First-principles data

amorphous SiO2 with 4.1 OH per nm², reaction O-H* + TaCl5 → O-TaCl4* + HCl at a full inhibitor layer of (dimethylamino)trimethylsilane (bound by SiMe3(NMe2) + H* → SiC3H9* + C2H7N; 2.8 per nm²), 1.45 nm² cell, gas at 10 Pa / transition-state theory on HSE06-D3(BJ)//r2SCAN+rVV10 (remark: not checked against measurements; one patch of a glass that a learned potential made; the slab has a lower form; with estimated vibrations) / log10 of the net rate per site in s⁻¹, ignoring competing reactions (250 °C): -14.4 / log10 of the net rate per site in s⁻¹, ignoring competing reactions (400 °C): -10.9 / log10 of the net rate per site in s⁻¹, ignoring competing reactions (550 °C): -8.6
0.25 ML O(hcp)/Ru(0001)-(2×2), I atom (bonded to Hf, and to Ru of the surface) of intact adsorbed HfI4, adsorbate coverage of 0.99 per nm² / r2SCAN ΔSCF on r2SCAN+rVV10 geometries (remark: its lab check passed, but had no case like this; partly dissociated, with a bond stretched by over 18%; a bond of the surface opens) / core-level I 3d5/2 binding energy (from the Fermi level, calibrated to one measured line): 619.49 eV
pristine Cu2O(111), ordered monolayer of the carboxylic acid C12H24O2 (R-COOH → RCOO* + H*, R = undecyl, H* on a surface anion), packing density 4.84 molecules/nm², 3 per supercell / BEEF-vdW on rev-vdW-DF2 geometries (remark: not checked against measurements; a non-stoichiometric surface may be more stable; not every molecule is bonded to the surface; protons moved, so the layer isn't quite the equation's product; includes a rearrangement of the surface) / reaction energy per molecule (from the uncoated surface and the gas, negative if favourable): -1.73 eV
CoCl2/CoSi2(110) with mixed Co/Si termination / optB88-vdW//rev-vdW-DF2 (remark: the same calculation in rev-vdW-DF2 missed its lab check) / adsorption energy (negative if bound): -3.40 eV / formation energy (against Co(s), HCl(g) and H2(g)): -2.12 eV
gas-phase reaction SiH3(NiPr2) → SiH3 + NiPr2 / PBE0-D3(BJ) / Si-N distance to the leaving ligand in the reactant: 1.716 Å / total Wiberg-Mayer bond order to the leaving ligand: 0.90 / relaxed force constant of the bond that breaks: 426 N/m / Bader charge on the leaving ligand in the reactant: -0.77 e / electronic dissociation energy to unrelaxed fragments: 383 kJ/mol
gaseous NiS⁻, doublet, anion of: nickel monosulfide / ωB97X-D3(BJ) (remark: a ground state's spin is unsure) / Hirshfeld charge on the Ni atom: -0.23 e / Hirshfeld charge on the S atom: -0.77 e / Hirshfeld spin population on the Ni atom: 1.00 / Hirshfeld spin population on the S atom: 0.00
a-In-Ga-O (cation ratio In:Ga = 1:5), Ga atom (neighbours O at 1.80, 1.82, 1.85 and 1.90 Å; nearest metal Ga at 3.00 Å; 3.07 Å from the defect) at interstitial H (charge 0; as unbonded H; nearest metals Ga at 2.2 Å, Ga at 2.9 Å, Ga at 3.0 Å, Ga at 3.1 Å and Ga at 3.1 Å) / r²SCAN (remark: a learned potential made the glass; this form is never the stable one in HSE06) / net s spin on the atom (in its PAW sphere): -0.001 electrons / net p spin on the atom (in its PAW sphere): -0.001 electrons / net d spin on the atom (in its PAW sphere): 0.000 electrons
a bilayer of H-WSTe (Te-W-S from the bottom) on MoSe2 in AbA CbC stacking, sites lettered from the bottom, anions in capitals, strained to a common lattice / r2SCAN+rVV10 (remark: not checked against measurements) / valence band maximum relative to the vacuum above (at Γ): -5.955 eV / share of the valence band maximum on layer 1 from the bottom: 2 % / share of the valence band maximum on layer 2 from the bottom: 98 % / conduction band minimum relative to the vacuum above (at K): -5.421 eV / share of the conduction band minimum on layer 1 from the bottom: 100 % / share of the conduction band minimum on layer 2 from the bottom: 0.00 %
gas-phase reaction Sn(NEtMe)4 + HF → SnF(NEtMe)3 + HNEtMe / ωB97M(2)//PBE0-D3(BJ) (remark: not checked against measurements; the reactants first form a complex; the barrier from the reactants' complex may be much higher) / activation enthalpy at 298 K (one step, from separated reactants): -53.7 kJ/mol
gaseous Ir(chd), name: (1,3-cyclohexadiene)iridium / binary-encounter-Bethe (BEB) theory on Hartree-Fock orbitals with an ωB97M-V threshold (remark: not checked against measurements; Hartree-Fock's electronic state may differ from DFT's) / peak total electron-impact ionization cross section: 20.5 Å² / electron energy at the peak of the ionization cross section: 72 eV
one excess Cd atom in hydrogenated a-SiCN at 39 at.% H, cell average, taking the minimum-energy configuration from each cell / r2SCAN+rVV10 on r2SCAN geometries (remark: not checked against measurements; the glass is a bond-switching model) / transition level above valence band (+2/0): 0.72 eV
4H-SiC, C-site Sn (Sn_C), polytype 4H, h site of the C sublattice, defect charge +1, spin moment 1 μ_B / HSE06 (remark: rough, as its electronic state depends on the k-points) / distance from Sn to Si (the nearest Si): 2.28 Å / stretching force constant between Sn and Si (the nearest Si): 18.2 eV/Å² / distance from Sn to Si (the 2nd to 4th nearest Si): 2.30 Å / stretching force constant between Sn and Si (the 2nd to 4th nearest Si): 15.0 eV/Å²
clean NiSi(010) slab (Miller indices referred to the Pnma cell with b shortest), Al atom (in CH3Al; bonded to C, and to Ni and 2 Si of the surface) of reacted AlHMe2 (split into CH4Al (on Ni and Si) and CH3 (on Si)), adsorbate coverage of 0.89 per nm² / r2SCAN ΔSCF on r2SCAN+rVV10 geometries (remark: not checked against measurements; the thin slab distorts; the surface is metastable, as it has a lower form; other products may be lower) / core-level Al 2p3/2 binding-energy shift (relative to Al bonded to H and 2 C in gaseous AlHMe2, after adding the adsorbate-free surface's work function): -2.61 eV / initial-state part of the Al 2p3/2 shift (relative to Al bonded to H and 2 C in gaseous AlHMe2, after adding the adsorbate-free surface's work function): 0.97 eV / final-state (screening) part of the Al 2p3/2 shift (relative to Al bonded to H and 2 C in gaseous AlHMe2, after adding the adsorbate-free surface's work function): -3.58 eV
CuAl2 (I4/mcm), P migration by the interstitial mechanism, in the fastest direction, along [001] / PBEsol + harmonic transition-state theory on rescaled r2SCAN geometries and vibrations (remark: not checked against measurements; most of the impurity would be trapped at vacancies, so a measured diffusivity would be lower) / log10 of the diffusivity in m²/s (100 °C): -11.6 / log10 of the diffusivity in m²/s (400 °C): -9.5 / log10 of the diffusivity in m²/s (800 °C): -8.5 / activation energy of diffusion (Arrhenius slope at 400 °C): 0.36 eV / log10 of the diffusion prefactor D0 in m²/s (400 °C): -6.8
aqueous conversion of [FeF2(H2O)4] (octahedral, quintet) to [FeF2(H2O)3] (square pyramidal, quintet), balancing H2O in the liquid state / LC-ωPBE-D3(BJ)/SMD//B3LYP-D4 with no outer waters (remark: not checked against measurements) / standard Gibbs energy change at 25 °C: -3.6 kJ/mol
InGaZnO4 (amorphous, low density, 4.75 g/cm³), O vacancy holding one H (charge 0; as H on metal; the missing O was bonded to 2 In and 1 Ga; nearest metals Ga at 1.7 Å, In at 2.7 Å, Zn at 3.3 Å, Ga at 3.3 Å and In at 3.4 Å) / r²SCAN (remark: not checked against measurements; a learned potential made the glass) / standard deviation of the whole ESR pattern from In, Ga and H hyperfine splittings: 718.1 mT / standard deviation of the whole ESR pattern from In, Ga and H hyperfine splittings (without the nucleus that adds most): 11.6 mT / participation ratio of the spin (as a share of a cell of about 170 atoms): 0.018
H/Ge(110), reaction GeH2(g) + H* → GeH3* (insertion in a surface bond) at a surface Ge atom, 1.36 nm² supercell / r2SCAN+rVV10 (remark: not checked against measurements) / activation barrier (from the adsorbed state): 0.06 eV / transition-state energy (relative to the separated reactants): -0.95 eV / reverse barrier: 1.40 eV
Si0.5Ge0.5(100), with OH on each dimer's Si and H on its Ge, on alternate sides of the row, removal of one surface atom as GeH(g), 1.23 nm² supercell / rev-vdW-DF2//r2SCAN+rVV10 (remark: not checked against measurements; an upper bound; one random arrangement of the alloy) / removal energy (at the easiest site found, with any ligands taken from the surface): 5.09 eV
CuAu-ordered GaAlAs2 (P-4m2, No. 115), Al-site Cu (Cu_Al), alloy with an ordered atomic arrangement / r2SCAN with HSE06 band edges (remark: a further charge may be stable; this method missed its lab check) / highest stable charge: 0.00 e / lowest stable charge: -2 e
monoclinic hafnium zirconium oxide HfZrO4 (Pc, No. 7), O-site vacancy (V_O), O site, 2 Hf + 2 Zr neighbours at a mean 2.19 Å, net moment 0 μB at charge 0 and 1 μB at charge -1, metastable form at charge 0 / r²SCAN / mass-weighted displacement ΔQ between the charge states (0/-1): 2.06 amu^½ Å / largest displacement of an atom between the charge states (0/-1): 0.12 Å
gas-phase ligand exchange between HfCl4 and Al(CH3)3 to form Hf(CH3)Cl3 and Al(CH3)2Cl / collision-limit rate theory on r2SCAN-D4//ωB97X-D3(BJ) (remark: not checked against measurements; no saddle was found, and the real rate may be far lower) / log10 of an upper bound on the rate constant in cm³ molecule⁻¹ s⁻¹ (100 °C, high-pressure limit): -10.3 / log10 of an upper bound on the rate constant in cm³ molecule⁻¹ s⁻¹ (200 °C, high-pressure limit): -9.9 / log10 of an upper bound on the rate constant in cm³ molecule⁻¹ s⁻¹ (300 °C, high-pressure limit): -9.7 / log10 of an upper bound on the rate constant in cm³ molecule⁻¹ s⁻¹ (400 °C, high-pressure limit): -9.6
gas-phase silylation reaction MoOCl4 + Si2Cl6 → MoO(SiCl3)Cl3 + SiCl4 / ωB97X-D3(BJ) / Mo-Cl distance (reacting bond in the first reactant): 2.27 Å / Mo-Cl Mayer bond order (reacting bond in the first reactant): 1.09 / Hirshfeld charge on the Mo in the first reactant: 0.82 e / Si-Si distance (reacting bond in the second reactant): 2.31 Å / Si-Si Mayer bond order (reacting bond in the second reactant): 0.90 / Hirshfeld charge on the Si at the reaction site in the second reactant: 0.24 e
an O vacancy in amorphous In-Ga-Zn oxide (In:Ga:Zn = 1:2:1), 171-atom sample no. 2 / HSE06 (relaxed in HSE06) + transition-state theory with r2SCAN prefactors (remark: a learned potential made the glass; not checked against measurements; corrected for the glass's own relaxation) / log10 of the defect's diffusivity in cm²/s (charge +2, at 100 °C): -18.7 / log10 of the defect's diffusivity in cm²/s (charge +2, at 200 °C): -15.3 / log10 of the defect's diffusivity in cm²/s (charge +2, at 300 °C): -13.1 / log10 of the defect's diffusivity in cm²/s (charge +2, at 400 °C): -11.6
IrH(PF3)4* → IrH(PF3)3* + PF3* on Ir(111) / harmonic transition-state theory on rev-vdW-DF2 (remark: this method missed its lab check on barriers; no saddle, as the path falls straight to the products; further bonds break past the saddle) / log10 of the forward rate constant in s⁻¹ (200 °C): 10.5 / log10 of the forward rate constant in s⁻¹ (300 °C): 10.7 / log10 of the forward rate constant in s⁻¹ (400 °C): 10.8 / log10 of the backward rate constant in s⁻¹ (300 °C, per site at unit coverages): -17.7 / log10 of the reaction probability per collision from the gas (300 °C): -1.8
chlorinated m-HfO2(-111), Cl areal density 9.2 × 10¹⁴ cm⁻², reaction Hf(THF)* + THF(g) → Hf(THF)2* at a top Hf atom (originally bonded to 4 O and 3 Cl), 1.31 nm² supercell / HSE06-D3(BJ)//r2SCAN+rVV10 (remark: not checked against measurements; a state may be metastable; crowded by its periodic images; includes the strain of a crowded layer; may include a rearrangement of the surface) / reaction energy of the ligand's uptake: -0.77 eV
V_O near the a-La2O3/a-HfO2 interface, 3.5 Å from interface 2 in a-La2O3, coordinated by 4 La / HISS (remark: one site in one model; includes a wider rearrangement of the stack; not converged with the cell's size; the same calculation in HSE06 missed its lab check) / transition level above valence band of amorphous La2O3 (+1/0): 4.17 eV
cubic Rh-Al compound RhAl (Pm-3m, No. 221), self-supporting film (orientation (110), thickness 0.63 nm), thickness: 3 atomic layers, adsorbate: Cl (ordered, top side only), coverage: 8 atoms/nm² / PBEsol on rescaled r2SCAN geometries (remark: not checked against measurements; the adsorbed atoms are so close that they probably repel and overlap) / adsorption energy per Cl atom (against ½ Cl2, negative if bound, without zero-point energy): -1.79 eV
the aqueous oxidation of the Ge-H bond of Ge(GeH3)2(SiH3)-H (a cluster model of SiGe) by H2O2, 3 further explicit waters, etchant at 1 mol/L, one-step oxidation / LC-ωPBE-D3(BJ)/SMD//B3LYP-D4 (remark: this method missed its lab check; B3LYP-D4 and ωB97M-V disagree, so the saddle may be misplaced; ωB97M-V's barriers for Ge and SiGe are far above those from measured etch rates) / Gibbs energy barrier at 25 °C (largest rise from the reactants or any minimum reached first): 178.1 kJ/mol / log10 of the Eyring rate per bond in s⁻¹ (25 °C, 1 mol/L of etchant): -18.4
La-doped anatase TiO2 with 1 La on the Ti sublattice and 1 H at interstitial sites per 8 f.u., lowest-energy config. found, stress σ = 0, s.g. P1, ideal anatase axes a ≤ b / r2SCAN+rVV10 (remark: not checked against measurements) / lattice constant a: 3.738 Å / lattice constant b: 3.750 Å / lattice constant c: 10.473 Å / volume per formula unit: 36.68 Å³ / largest deviation of a cell angle from 90°: 2.0 degrees
the gas-phase dissociative electron attachment e⁻ + GaCl2(OH) → GaCl2⁻ + OH / B2GP-PLYP-D3(BJ)//ωB97X-D3(BJ) (remark: not checked against measurements) / thermochemical threshold energy at 0 K: 1.21 eV
gas-phase silylation reaction Nb(CH3O)5 + Si2H6 → Nb(CH3O)4(SiH3) + SiH3OCH3 / transition-state theory with Eckart tunneling on r2SCAN-D4//ωB97X-D3(BJ) (remark: not checked against measurements) / log10 of the rate constant in cm³ molecule⁻¹ s⁻¹ (100 °C, high-pressure limit): -26.9 / log10 of the rate constant in cm³ molecule⁻¹ s⁻¹ (200 °C, high-pressure limit): -24.5 / log10 of the rate constant in cm³ molecule⁻¹ s⁻¹ (300 °C, high-pressure limit): -23.0 / log10 of the rate constant in cm³ molecule⁻¹ s⁻¹ (400 °C, high-pressure limit): -21.8
bare Au(111), ordered monolayer of the thiol C8H18S (R-SH → RS* + ½ H2, R = octyl), 4.58 molecules per nm², 1 per cell / optB88-vdW on rev-vdW-DF2 geometries (remark: this kind of calculation missed its lab check; without the metal adatoms that real thiolates bind; such changes were mostly too negative; noisy by about 0.05 eV; without the herringbone reconstruction) / change in work function on coating: -1.40 eV